{"formula": "NbNi₂", "sg": "P6/mmm", "case": "lattice parameters set to MoNi₂ values", "xc": "BEEF-vdW", "remark": "without LO-TO splitting", "ω_max(Γ) [cm^-1]": 292}
{"formula": "VPd2", "sg": "Immm", "xc": "PET-MAD-S 1.6 (machine-learned potential)", "remark": "without LO-TO splitting", "ω_max(Γ) [cm^-1]": 231}